According to r²SCAN+rVV10, the platinum tin sulfide Pt₂SnS₆ [No. 12] (at T = 300 K) has a median heat-carrier speed in the least thermally conductive direction of 1.1 km/s and a median relaxation time of heat-carrying phonons along the lowest-κ direction of 80 ps. At the r2SCAN level, the lanthanum gallium oxide La₂Ga₄O₉ [No. 55] shows an energy above the convex hull of 93 meV per atom, a cohesive energy E_c of 5.57 eV atom⁻¹ and a density of 5.88 g/cm^3. At the PBEsol level, Co3Ga [Fm-3m] shows a majority-spin plasma energy of 5.3 eV, a N(E_F) for majority spin of 0.21 per eV per atom, an EPC constant λ (majority spin) of 0.21, a spin-resolved λ_tr for the majority channel of 0.24, a plasma frequency of the minority-spin carriers of 2.1 eV and a N(E_F) for minority spin of 0.99 per eV per atom. According to r2SCAN, the yttrium nitride Y₆N₅ [No. 12] has a nearest-neighbour bond length d(Y–N) of 2.35 Å. According to r²SCAN with spin–orbit coupling, electron carriers in ordered WSe₀.₅S₁.₅ [No. 6] (remark: The undoped crystal's own electrons and holes change the coefficient by 10 μV/K or more up to 10¹⁸ per cm³ at 900 K, and the second set's often at heavier doping and lower temperature too. Those values hang on the gap, and on giving electrons and holes the same relaxation time. r2SCAN usually makes a gap too narrow. HSE06 gives these bands a gap of 1.39 eV) has a Seebeck coefficient S at T = 900 K and doping concentration 1e+18 cm⁻³ of -658 uV/K, a Seebeck coefficient S at T = 900 K and doping concentration 1e+19 cm⁻³ of -513 uV/K, a Seebeck coefficient S at T = 900 K and doping concentration 1e+20 cm⁻³ of -322 uV/K and a Seebeck coefficient S at T = 900 K and doping concentration 1e+21 cm⁻³ of -162 uV/K. At the r²SCAN with spin–orbit coupling level, intermetallic BaZnBi₂ [No. 139] (remark: The undoped crystal's own electrons and holes change the coefficient by 10 μV/K or more up to 10²⁰ per cm³ at 300 K, up to 10²¹ at 600 K and up to 10²¹ at 900 K, and the second set's often at heavier doping and lower temperature too. Those values, of which some even have their sign reversed, hang on the overlap, and on giving electrons and holes the same relaxation time. r2SCAN can close a real gap. HSE06 gives these bands no gap) shows an intrinsic a-axis conductivity normalised by the relaxation time τ at 300 K of 93 ×10¹⁸ per Ω m s, an intrinsic a-axis conductivity normalised by the relaxation time τ at 600 K of 130 ×10¹⁸ per Ω m s, an intrinsic a-axis conductivity normalised by the relaxation time τ at 900 K of 170 ×10¹⁸ per Ω m s, an undoped conductivity σ along lattice vector c divided by scattering time τ at 300 K of 7.0 ×10¹⁸ per Ω m s, an undoped conductivity σ along lattice vector c divided by scattering time τ at 600 K of 7.8 ×10¹⁸ per Ω m s and an undoped conductivity σ along lattice vector c divided by scattering time τ at 900 K of 8.2 ×10¹⁸ per Ω m s. At the r2SCAN level, Ba2BiAlO6 [Fm-3m] shows a phonon contribution to the Helmholtz free energy (T = 50 K) of 54 meV per atom, a phonon contribution to the Helmholtz free energy (T = 100 K) of 52 meV per atom, a phonon contribution to the Helmholtz free energy (T = 200 K) of 40 meV per atom, a phonon contribution to the Helmholtz free energy (T = 298 K) of 21 meV per atom, a phonon contribution to the Helmholtz free energy (T = 600 K) of -79 meV per atom and a phonon contribution to the Helmholtz free energy (T = 1000 K) of -267 meV per atom. At the r2SCAN level, zircon-type HoVO₄ shows a mean on-site force constant Φ_ii of Ho of 216 N/m, a mean on-site force constant Φ_ii of V of 824 N/m and a mean on-site force constant Φ_ii of O of 251 N/m.